Simulation summary

Q: What does rev-vdW-DF2 with spin-orbit coupling give for monolayer boron phosphide on a polar monolayer of CuInP2Se6 (2×2 on 1×1 cells, the polar layer strained to fit, the polar layer's dipole away from boron phosphide, which lies on its side without the Cu) (remark: not checked against measurements)?
A: The minus the ionization energy referenced to the upper vacuum level, at K of the folded supercell zone is -5.323 eV, the layer 1 contribution to the VBM (layers counted from the bottom) is 9 %, the layer 2 contribution to the VBM (layers counted from the bottom) is 91 %, the E_C(supercell Γ) − E_vac(top) is -4.840 eV, the contribution of layer 1 from the bottom to the conduction band minimum is 98 % and the contribution of layer 2 from the bottom to the conduction band minimum is 2 %.